DFT results

| formula | symmetry | functional | remark | energy relative to the P-3m1 structure [meV/atom] |
|---|---|---|---|---|
| tetragonal intermetallic MgIr2Sn2 | P4/nmm | WC | doubtful: it includes the strain energy of another functional's geometry | 195.1 |